Formula	Symmetry	System	Method	Remark	Result
ZnSiCS	R3m	(11-20)-oriented surface, film 9.9 angstroms in thickness	PBEsol+D3(BJ)	-	ionization potential 4.88 eV
HfSnS2Se2	P2/m	-	LDA	doubtful: it includes the strain energy of another functional's geometry	formation enthalpy -0.89 eV atom⁻¹
Cu2GaBSe4	I-4	-	PET-MAD-S 1.6+D3(BJ) (machine-learned potential)	-	bulk elastic modulus 77 GPa
PtAgCuZn	Pmm2	(110)-oriented surface, film 11.2 angstroms in thickness	optB86b-vdW	-	computed band gap 0.00 eV